{"formula": "VWS3Se", "sg": "P3m1", "case": "at 2 GPa", "xc": "LDA", "density of states within about 0.4 eV of the Fermi energy [states/eV per atom]": 0.423, "spin polarization ratio near the Fermi energy [%]": -3.88, "maximum atom-resolved spin moment [μ_B]": 0.373}